Simulation summary

With PET-OMAD-S (machine-learned potential), we obtain for Ga₆AlP₃Bi₄ (space group R3m) a lowest optical phonon at the zone centre (negative if imaginary) of 19.67 cm⁻¹. With hybrid DFT (HSE06), we obtain for Cs₂Na₃LiBiAs (space group Pm) a lowest optical phonon at the zone centre (negative if imaginary) of 26.82 cm⁻¹. With hybrid DFT (HSE06), we obtain for BaN₂ (space group C2/c) a lowest optical phonon at the zone centre (negative if imaginary) of 86.04 cm⁻¹. With hybrid DFT (HSE06), we obtain for SrMn₂As₂ (space group P3̄m1) (at the lattice parameters of SrMn₂P₂) (remark: doubtful: it relaxed to a cell whose proportions differ from the given one's by over 8%) a lowest optical phonon at the zone centre (negative if imaginary) of 99.26 cm⁻¹.